crystal  space group  functional  400–700 nm absorption cross section per volume of a sphere in water in the small-particle limit [μm²/μm³]  700–1350 nm absorption cross section per volume of a sphere in water in the small-particle limit [μm²/μm³]
V2ZnAl  P4/mmm, tetragonal  DFT-r2SCAN  9.6  2.9
Sc3Ru2PdSn3  P-62m, hexagonal  DFT-r2SCAN  12  5.5
MgCu3  I4/mmm, tetragonal  DFT-r2SCAN  28  1.0
Y2Cu2Ga  C2/c, monoclinic  DFT-r2SCAN  26  4.4
Rb4InGe3Br12  Im-3m, cubic  r2SCAN+rVV10  17  2.0
MoMn4Al  F-43m, cubic  DFT-r2SCAN  10  3.9
Sc6As2PS3  C2/m, monoclinic  DFT-r2SCAN  13  20
Ru7B3  P63mc  DFT-r2SCAN  11  2.3
La7Pt5  C2/m, monoclinic  DFT-r2SCAN  27  5.6
BaSrPdO4  I4mm  DFT-r2SCAN  14  8.9
calcium disilicide  P4332, cubic  DFT-r2SCAN  8.6  1.7
RhZnGa  C2/m, monoclinic  DFT-r2SCAN  17  6.2
Y3Ag2Al3  Cmcm  DFT-r2SCAN  25  6.3
Ca2InBi5  Cmmm, orthorhombic  r2SCAN+rVV10  16  2.4
Ba2Rh3PdBi4  P-4m2, tetragonal  r2SCAN+rVV10  25  7.9
AuSb5  C2/m, monoclinic  r2SCAN+rVV10  5.8  1.1
Ti2Ta2Rh  I4/mmm, tetragonal  DFT-r2SCAN  15  3.5
Ca2Ag4Ga3Al  P-4m2  DFT-r2SCAN  31  3.9
MgVNi6  P4/mmm, tetragonal  DFT-r2SCAN  10  2.2
Y2TaNi9  P4/mmm, tetragonal  DFT-r2SCAN  8.8  2.0
ScB2C2  Pbam  DFT-r2SCAN  19  14
Pd2AgBi  Fm-3m, cubic  DFT-r2SCAN  14  8.7
La2PtCuGe2  P-6m2, hexagonal  DFT-r2SCAN  20  6.0
FeCuZn2  R-3m, rhombohedral  DFT-r2SCAN  16  3.4
Sc4PbC2Bi  P-6m2, hexagonal  DFT-r2SCAN  17  5.4
Co2RuIr2  P-3m1  DFT-r2SCAN  7.5  2.1
Ba2CuZn  Amm2, orthorhombic  DFT-r2SCAN  39  6.1
Sc5Pd6Al  Immm  DFT-r2SCAN  30  5.8
Mn2Fe3Zn  P4/mmm, tetragonal  DFT-r2SCAN  15  4.0
Ni3Ir  Imm2  DFT-r2SCAN  10  2.8
NaIrAs  P4/nmm  DFT-r2SCAN  13  9.1
CaLaNi4In2  Pmm2, orthorhombic  DFT-r2SCAN  19  5.5